DFT results

Calculations on SnO(001) [P4/nmm] on an As2Te3(001) [C2/m] substrate with r2SCAN+rVV10 with HSE06 band edges yield a valence band offset Ev(SnO) − Ev(As2Te3) of 0.30 eV and a conduction band offset Ec(SnO) − Ec(As2Te3) of -0.12 eV.
Calculations on MgF2(100) [P4_2/mnm] on a LiNbO3(11-20) [R3c] substrate with r2SCAN+rVV10 with HSE06 band edges yield a valence band offset Ev(MgF2) − Ev(LiNbO3) of -2.00 eV and a conduction band offset Ec(MgF2) − Ec(LiNbO3) of 2.59 eV.
Calculations on Na2PtO2(001) [Immm] on a PbTe(100) [Fm-3m] substrate with r2SCAN+rVV10 with HSE06 band edges yield a valence band offset Ev(Na2PtO2) − Ev(PbTe) of -0.61 eV.
Calculations on InAs(110) [F-43m] on an AgInSe2(110) [I-42d] substrate with r2SCAN+rVV10 (remark: not checked against measurements) yield a valence band offset Ev(InAs) − Ev(AgInSe2) of 0.29 eV and a conduction band offset Ec(InAs) − Ec(AgInSe2) of -0.02 eV.
Calculations on KPrO2(10-14) [R-3m] on a FeSi(110) [P2_13] substrate with r2SCAN+rVV10 with HSE06 band edges (remark: 4f levels left out) yield a valence band offset Ev(KPrO2) − Ev(FeSi) of -1.76 eV and a conduction band offset Ec(KPrO2) − Ec(FeSi) of 1.80 eV.
Calculations on I4/mmm Sr4As2O(001) on Pbam Pb3O4(100) with r2SCAN+rVV10 with HSE06 band edges yield a valence band offset Ev(Sr4As2O) − Ev(Pb3O4) of 1.86 eV and a conduction band offset Ec(Sr4As2O) − Ec(Pb3O4) of 1.86 eV.
With r2SCAN+rVV10 with HSE06 band edges, we obtain for Fm-3m SrS(100) on Imma Zn2SnO4(001) [spinel (100)] a valence band offset Ev(SrS) − Ev(Zn2SnO4) of 1.11 eV and a conduction band offset Ec(SrS) − Ec(Zn2SnO4) of 1.71 eV.
With r2SCAN+rVV10 with HSE06 band edges, we obtain for ScNbO4(010) [P2/c] on an InSb(110) [F-43m] substrate a valence band offset Ev(ScNbO4) − Ev(InSb) of -3.10 eV and a conduction band offset Ec(ScNbO4) − Ec(InSb) of 1.95 eV.
Calculations on MoSe2(0001) [P6_3/mmc] on a HfS2(0001) [P-3m1] substrate with r2SCAN+rVV10 with HSE06 band edges yield a valence band offset Ev(MoSe2) − Ev(HfS2) of 1.48 eV and a conduction band offset Ec(MoSe2) − Ec(HfS2) of 1.04 eV.
With r2SCAN+rVV10 with HSE06 band edges, we obtain for BaTiO3(100) [P4mm] on a BaHBr(001) [P4/nmm] substrate a valence band offset Ev(BaTiO3) − Ev(BaHBr) of -1.19 eV and a conduction band offset Ec(BaTiO3) − Ec(BaHBr) of -1.98 eV.
With r2SCAN+rVV10 with HSE06 band edges, we obtain for P42/nmc ZrO2(101) on R3m MoS2(0001) a valence band offset Ev(ZrO2) − Ev(MoS2) of -2.44 eV and a conduction band offset Ec(ZrO2) − Ec(MoS2) of 1.84 eV.
Calculations on NaCl(100) [Fm-3m] on a CaF2(111) [Fm-3m] substrate with r2SCAN+rVV10 with HSE06 band edges yield a valence band offset Ev(NaCl) − Ev(CaF2) of 2.46 eV and a conduction band offset Ec(NaCl) − Ec(CaF2) of -0.35 eV.
With r2SCAN+rVV10 with HSE06 band edges, we obtain for MoS2(0001) [P6_3/mmc] on a MgF2(101) [P4_2/mnm] substrate a valence band offset Ev(MoS2) − Ev(MgF2) of 4.94 eV and a conduction band offset Ec(MoS2) − Ec(MgF2) of -3.24 eV.
Calculations on GdTaO4(001) [P2/c] on a GaAs(110) [F-43m] substrate with r2SCAN+rVV10 with HSE06 band edges (remark: 4f levels left out) yield a valence band offset Ev(GdTaO4) − Ev(GaAs) of -3.79 eV and a conduction band offset Ec(GdTaO4) − Ec(GaAs) of 0.51 eV.
Calculations on GeSe(100) [Pnma] on a BaO(100) [Fm-3m] substrate with r2SCAN+rVV10 with HSE06 band edges yield a valence band offset Ev(GeSe) − Ev(BaO) of 0.77 eV and a conduction band offset Ec(GeSe) − Ec(BaO) of -1.13 eV.
Calculations on SrTiO3(100) [Pm-3m] on a ZnAs2(100) [P2_1/c] substrate with r2SCAN+rVV10 with HSE06 band edges yield a valence band offset Ev(SrTiO3) − Ev(ZnAs2) of -2.98 eV and a conduction band offset Ec(SrTiO3) − Ec(ZnAs2) of -0.52 eV.
Calculations on YScO3(110) [Pnma] on a GaN(10-10) [P6_3mc] substrate with r2SCAN+rVV10 with HSE06 band edges yield a valence band offset Ev(YScO3) − Ev(GaN) of -1.20 eV and a conduction band offset Ec(YScO3) − Ec(GaN) of 1.90 eV.
With r2SCAN+rVV10, we obtain for InGaSb2(100) [P-4m2] [zincblende (110)] on a HgCdTe2(100) [P-4m2] [zincblende (110)] substrate, coincidence cell 3 (remark: not checked against measurements) a valence band offset Ev(InGaSb2) − Ev(HgCdTe2) of 0.45 eV and a conduction band offset Ec(InGaSb2) − Ec(HgCdTe2) of 0.26 eV.
Calculations on BaPdS2(110) [Cmcm] on a CdS(110) [F-43m] substrate with r2SCAN+rVV10 with HSE06 band edges yield a valence band offset Ev(BaPdS2) − Ev(CdS) of 0.80 eV and a conduction band offset Ec(BaPdS2) − Ec(CdS) of -0.10 eV.
Calculations on Ge(110) [Fd-3m] on a ZnSiAs2(110) [I-42d] substrate with r2SCAN+rVV10 with HSE06 band edges (remark: not checked against measurements) yield a valence band offset Ev(Ge) − Ev(ZnSiAs2) of 0.84 eV and a conduction band offset Ec(Ge) − Ec(ZnSiAs2) of -0.18 eV.
With r2SCAN+rVV10 with HSE06 band edges, we obtain for InSe(0001) [P6_3/mmc] on an YSF(0001) [P6_3/mmc] substrate a valence band offset Ev(InSe) − Ev(YSF) of 1.06 eV and a conduction band offset Ec(InSe) − Ec(YSF) of -1.35 eV.
With r2SCAN+rVV10 with HSE06 band edges, we obtain for PtP2(100) [Pa-3] on a LaYO3(100) [Pnma] substrate a valence band offset Ev(PtP2) − Ev(LaYO3) of 2.53 eV and a conduction band offset Ec(PtP2) − Ec(LaYO3) of -2.07 eV.
Calculations on SiO2(100) [P4_12_12] on an AlAs(110) [F-43m] substrate with r2SCAN+rVV10 with HSE06 band edges yield a valence band offset Ev(SiO2) − Ev(AlAs) of -2.54 eV and a conduction band offset Ec(SiO2) − Ec(AlAs) of 3.03 eV.
With r2SCAN+rVV10 with HSE06 band edges, we obtain for P2/c ScNbO4(010) on P63/mmc BaNiO3(11-20) a valence band offset Ev(ScNbO4) − Ev(BaNiO3) of 0.35 eV and a conduction band offset Ec(ScNbO4) − Ec(BaNiO3) of 2.29 eV.
Calculations on P4/nmm BaHCl(001) on Ia-3 In2O3(100) with r2SCAN+rVV10 with HSE06 band edges yield a valence band offset Ev(BaHCl) − Ev(In2O3) of 1.33 eV and a conduction band offset Ec(BaHCl) − Ec(In2O3) of 3.16 eV.
Calculations on ScTaO4(010) [P2/c] on a BaNiF6(10-10) [R-3m] substrate with r2SCAN+rVV10 with HSE06 band edges yield a valence band offset Ev(ScTaO4) − Ev(BaNiF6) of 2.44 eV and a conduction band offset Ec(ScTaO4) − Ec(BaNiF6) of 4.25 eV.
With r2SCAN+rVV10 with HSE06 band edges, we obtain for SnO2(110) [P4_2/mnm] on a GeS(100) [Pnma] substrate a valence band offset Ev(SnO2) − Ev(GeS) of -2.95 eV and a conduction band offset Ec(SnO2) − Ec(GeS) of -1.78 eV.
Calculations on AgInSe2(110) [I-42d] on an AlInAs2(112) [P-4m2] [zincblende (110)] substrate, coincidence cell 2 with r2SCAN+rVV10 with dielectric-dependent hybrid r2SCAN band edges (remark: not checked against measurements) yield a valence band offset Ev(AgInSe2) − Ev(AlInAs2) of -0.41 eV and a conduction band offset Ec(AgInSe2) − Ec(AlInAs2) of -0.96 eV.
With r2SCAN+rVV10 with HSE06 band edges, we obtain for SrZn2P2(0001) [P-3m1] on a TiS2(0001) [P-3m1] substrate a valence band offset Ev(SrZn2P2) − Ev(TiS2) of 0.04 eV and a conduction band offset Ec(SrZn2P2) − Ec(TiS2) of 0.87 eV.
With r2SCAN+rVV10 with HSE06 band edges, we obtain for CaTa4O11(10-12) [P6_322] on a MoS2(0001) [R3m] substrate a valence band offset Ev(CaTa4O11) − Ev(MoS2) of -1.49 eV and a conduction band offset Ec(CaTa4O11) − Ec(MoS2) of 2.05 eV.
Calculations on IrP3(110) [Im-3] on an YNiSb(110) [F-43m] substrate with r2SCAN+rVV10 with HSE06 band edges yield a valence band offset Ev(IrP3) − Ev(YNiSb) of 0.45 eV and a conduction band offset Ec(IrP3) − Ec(YNiSb) of 0.75 eV.
With HSE06, we obtain for F-43m BeTe(110) on P-4m2 AlInAs2(100) [zincblende (110)], fit 2 (remark: not checked against measurements) a valence band offset Ev(BeTe) − Ev(AlInAs2) of -0.17 eV and a conduction band offset Ec(BeTe) − Ec(AlInAs2) of 0.80 eV.